Computed values

Task: estimate the SG4 result for KNa₂Au₃SbAs in R3m, rhombohedral.
Answer: mean atomic volume 24.5 Å^3/atom

Task: estimate the HSE06 result for NaAlNH in P6₃mc, hexagonal.
Answer: calculated energy band gap 4.56 eV

Task: estimate the PBEsol result for intermetallic HfTi₂Ga in P4/mmm, tetragonal.
Answer: elastic stiffness constant C33 175.5 GPa, elastic stiffness constant C44 81.00 GPa, direction-averaged Drude plasma frequency 3.622 eV, Drude ħω_p (ab-plane component) 3.550 eV, Drude plasma energy ħω_p along the c axis 3.762 eV and mean ρ0 × λ over crystal directions 12.37 10⁻¹⁶ Ω m²

Q: What does HSE06 give for Ti4WRu3 in I4/mmm?
A: The DOS within ~0.2 eV of EF is 0.568 states/eV per atom.

Task: estimate the rVV10 result for ordered GeS₀.₂₅Se₀.₂₅Te₀.₅ in Pm, monoclinic.
Answer: formation energy per atom -0.18 eV/atom

Task: estimate the HSE06 result for intermetallic CdNbNi₂ in P4/mmm, tetragonal.
Answer: DOS within ~0.2 eV of EF 0.518 states/eV per atom

Task: estimate the LDA result for Ti₂CAs in R-3m, rhombohedral.
Answer: formation energy per atom -0.93 eV/atom

Task: estimate the v2-sregTM result for Sc₄InN₂S in P-6m2, hexagonal (constrained to the Sc₄InC₂S lattice).
Answer: DOS within ~0.2 eV of EF 0.486 states/eV per atom

Task: estimate the LDA result for the tin cadmium selenide SnCdSe₂ in Pmmn, orthorhombic.
Answer: mean atomic volume 26.7 Å^3/atom

Task: estimate the MS0 result for Zn2Sc6O in Fm-3m.
Answer: mean atomic volume 18.9 Å^3/atom

Q: What does r2SCAN give for 2H-CuAlO2 in P63/mmc (+2% biaxial strain in the (11-20) plane)?
A: The strain perpendicular to the (11-20) plane is -0.970 %.

Task: estimate the HSE06 result for SrSn2Te3 in P-3m1.
Answer: bulk elastic modulus 40 GPa

Task: estimate the PBEsol result for ordered Mg₀.₅Zn₀.₅S₀.₂₅Te₀.₇₅ in Cm, monoclinic.
Answer: mean atomic volume 27.8 Å^3/atom

Task: estimate the LDA result for Si₅C in Imm2, orthorhombic.
Answer: formation energy per atom 0.13 eV/atom

Q: What does HSE06 give for the potassium aluminum bismuth hydride KAlBiH in P3m1, trigonal?
A: The calculated energy band gap is 1.28 eV.

Task: estimate the PBEsol result for the radium lutetium bismuth oxide Ra₂LuBiO₆ in C2/m, monoclinic (constrained to the Ra₂LaBiO₆ lattice) (remark: without LO-TO splitting).
Answer: maximum zone-center phonon frequency (no LO-TO splitting) 568 cm-1

Task: estimate the PBEsol result for ordered SrCaSi₀.₅Ge₀.₅O₄ in C2, monoclinic.
Answer: formation energy per atom -2.85 eV/atom

Task: estimate the PBEsol result for ordered Mg₀.₅Hg₀.₅S in R3m, rhombohedral (under 3 GPa).
Answer: calculated energy band gap 0.80 eV

Q: What does HISS give for Pb6S3Se2Te in P3m1?
A: The mean atomic volume is 35.7 Å^3/atom.

Q: What does r2SCAN give for Lu₂OSeF₂ in R-3m, rhombohedral ((11-20)-plane biaxial strain: +2%)?
A: The c is 42.59 Å, the density is 8.862 g/cc, the nearest-neighbor distance averaged over all atoms is 2.349 Å, the minimum first-shell coordination distance d_min of F is 2.218 Å, the distance from F to its farthest first-shell neighbor is 2.583 Å and the strain perpendicular to the (11-20) plane is -1.709 %.

Task: estimate the PBEsol result for Mg4IrPdGe2 in P-6m2.
Answer: mean atomic volume 17.3 Å^3/atom

Task: estimate the MS0 result for Y4RuCo in I422.
Answer: DOS within ~0.4 eV of EF 0.992 states/eV per atom

Q: What does LDA give for intermetallic BaAgZn₂Ga in Imm2, orthorhombic?
A: The formation energy per atom is -0.24 eV/atom.

Q: What does rev-vdW-DF2 give for Ru in R-3m, rhombohedral (remark: without LO-TO splitting)?
A: The maximum zone-center phonon frequency (no LO-TO splitting) is 264 cm-1.